Simulation summary

LAK on r2SCAN geometries predicts that an O atom (bonded to 2 Ga and 1 Zn; 3.92 Å from the defect) at interstitial H (charge +1; as a hydroxyl; nearest metals Ga at 2.3 Å, Zn at 2.5 Å, Zn at 2.5 Å, In at 2.6 Å and Zn at 2.7 Å) in amorphous InGaZnO4 (remark: such values missed their lab check; a learned potential made the glass) has a NQCC C_Q for ¹⁷O of 5.55 MHz.